Simulation summary

Within transition-state theory on HSE06-D3(BJ)//r²SCAN+rVV10, the reaction OH* + ethanedithiol → C2H5S2* + H2O (ethanedithiol = 1,2-ethanedithiol) on methylated amorphous SiO2 (a model of SiOCH), with 2.8 Si-CH3 and 1.4 OH per nm² (1.45 nm² cell, gas at 10 Pa) (remark: r2SCAN+rVV10 missed its lab check on sticking probabilities; a lower path may exist; one patch of a glass that a learned potential made; the slab may have a lower form; with estimated vibrations) is found to have an Arrhenius activation energy of the surface reaction starting from the adsorbed state at 250 °C of 1.76 eV, a base-10 logarithm of the unimolecular rate constant from the adsorbed state in s⁻¹ at 250 °C of -5.2, a log10 of the reverse rate constant in s⁻¹ at 250 °C of 3.6 and a log10 of the fraction of impinging molecules that react at 250 °C of -13.6.